TiRhAs (101) surface [Pnma] | r2SCAN meta-GGA | work function Φ: 3.93 eV
Cr₂Th₃N₆ (105) surface [I4/mmm] | r2SCAN meta-GGA | work function Φ: 3.68 eV
VGe₂ (112̄1) surface [P6₂22] | r2SCAN meta-GGA | work function Φ: 4.34 eV
Ti₃Bi (001) surface [Cmcm] | r2SCAN meta-GGA | work function Φ: 3.89 eV
TiBe [Pm-3m], (111) surface | GGA-PBEsol | work function Φ: 3.97 eV
Cu₂Te₃ (201̄) surface [C2/m] | r2SCAN+rVV10 | work function Φ: 4.79 eV
Ti₅NbFe₄ (112̄0) surface [R3̄m], no spin | r2SCAN meta-GGA | work function Φ: 4.34 eV
Sc₄Pt₇Si₂ (010) surface [Pbam] | r2SCAN meta-GGA | work function Φ: 3.81 eV